Simulation summary

| Formula | Space group | Method | Result |
|---|---|---|---|
| C13H10FNO | P21, No. 4 | r2SCAN+rVV10 | electron mass (along a) 3.1 m_e; electron mass (along b) 5.6 m_e; electron mass (normal to the ab plane) 19 m_e |
| Br8Cs3KMn2 | P-3m1, No. 164 | r2SCAN+U+rVV10 | electron mass (in the ab plane) 0.50 m_e; electron mass (along c) 0.52 m_e |
| Cl2Cs2I4Zr | C2/m, No. 12 | r2SCAN+rVV10 | electron mass (along b) 0.73 m_e; electron mass (at 14° from [10−1]) 16 m_e |
| BFrNa2S3 | Pmmn, No. 59 | r2SCAN+rVV10 | electron mass (along a) 0.82 m_e; electron mass (along c) 3.6 m_e; electron mass (along b) 4.2 m_e |